Calculated properties

| compound | symmetry | system | functional | electron work function [eV] |
|---|---|---|---|---|
| BaMg2Si2 | I4/mmm | (112) surface | DFT-r2SCAN | 3.63 |
| Ac₂CoRu₃B₄ | C2 | (100) surface plane, no spin | DFT-r2SCAN | 3.87 |
| ZrBiH | P4/nmm | (001) surface plane | r²SCAN+rVV10 | 4.18 |
| BaIr2 | P6/mmm | (0001) surface | DFT-PBE | 1.67 |